Simulation summary

Compound, Symmetry, Functional, Result
YSc₄As₅, Immm, DFT (r2SCAN), R(450 nm) 40 %; R(550 nm) 41 %; R(633 nm) 42 %; R(650 nm) 42 %
La3SbAs2, Immm, r2SCAN+rVV10, La–As nearest-neighbor distance 3.07 Å; La–Sb nearest-neighbor distance 3.16 Å
PdCrTe₆, P-1, r2SCAN+rVV10, average Bader charge of Pd -0.12 e; average Bader charge of Cr 0.89 e; average Bader charge of Te -0.13 e
Y₃Rh₉Si₂Sb₃, P-62m, DFT (r2SCAN), ε_2^inter(0.5 eV) 60; ε_2^inter(0.75 eV) 39; ε_2^inter(1 eV) 26; ε_2^inter(1.25 eV) 23; ε_2^inter(1.5 eV) 21; ε_2^inter(2 eV) 19
C₂H₄Cl₂, Pnma, r2SCAN+rVV10 shifted to the HSE06 gap, direct absorption edge (α = 1 μm⁻¹) 7.12 eV; calculated absorption threshold measured from the band-gap energy 0.24 eV; direct absorption edge (α = 10 μm⁻¹) 7.38 eV; absorption coefficient at 589 nm from direct transitions 0.00 per μm; ideal solar cell efficiency for a 0.5 μm thick absorber with direct absorption only 0.0 %
AcBi2O4At, P4/mmm, DFT (r2SCAN), EFG tensor eigenvalue V_zz for O 8.64 ×10²¹ V/m²; O quadrupolar asymmetry parameter η_Q 0.77; modulus of the oxygen nuclear quadrupole coupling e²Qq/h 5.35 MHz; O NQR frequency ν_NQR (highest line) 1.47 MHz; EFG tensor eigenvalue V_zz for At 13.6 ×10²¹ V/m²; At quadrupolar asymmetry parameter η_Q 0.00
Sc2PdIn8, P4/mmm, DFT (r2SCAN), ε_1 at 633 nm -11; ε_2 at 633 nm 30
AcTeI, Pmmn, r2SCAN+rVV10, effective mass of electrons in the layer plane 0.66 m_e; electron effective mass for density of states calculations 0.69 m_e; effective density of states at the conduction band edge at room temperature 1.4e+19 per cm³; energy difference between the first and second conduction bands 0.43 eV; hole effective mass 0.43 m_e; in-plane m_h* 0.28 m_e
C₁₀H₁₆Ga₂, P2₁/c, hybrid DFT (HSE06), calculated bandgap 4.43 eV
AcRhPO, P4/nmm, DFT (r2SCAN), density of states at the Fermi level with spin-orbit coupling 0.30 per eV per atom
PdPtZn, Cmcm, DFT (r2SCAN), modulus of the zinc nuclear quadrupole coupling e²Qq/h 4.74 MHz; Zn NQR frequency ν_NQR (highest line) 1.42 MHz
RbPuO₃Cl, P2₁/m, r2SCAN shifted to the HSE06 gap, "refractive index (589 nm, 28° from c) 1.95; refractive index n at 43° from [100] (λ = 589 nm) 1.98; refractive index at 589 nm in a direction 5° from the b axis 2.12"
Hg2PdF4, Immm, r2SCAN+rVV10 shifted to the HSE06 gap, direct absorption edge (α = 1 μm⁻¹) 2.98 eV; calculated absorption threshold measured from the band-gap energy 0.09 eV; direct absorption edge (α = 10 μm⁻¹) 3.34 eV; absorption coefficient at 589 nm from direct transitions 0.00 per μm; ideal solar cell efficiency for a 0.5 μm thick absorber with direct absorption only 4.7 %
InTaS₂, P6₃/mmc, DFT (r2SCAN), optical absorption per unit volume of a small spherical particle in water between 400 and 700 nm 18 μm²/μm³; optical absorption per unit volume of a small spherical particle in water between 700 and 1350 nm 9.5 μm²/μm³
TiNb₆Rh₂, C2/m, DFT (r2SCAN), Ti 3d orbital occupancy per atom 2.7; occupied Ti 3d band center relative to the Fermi level -2.09 eV; Nb 4d orbital occupancy per atom 4.2; occupied Nb 4d band center relative to the Fermi level -2.19 eV; Rh 4d orbital occupancy per atom 8.2; occupied Rh 4d band center relative to the Fermi level -3.34 eV
YScH₂Cl₄, P-6m2, r2SCAN+rVV10, average volume per atom 18.1 Å³/atom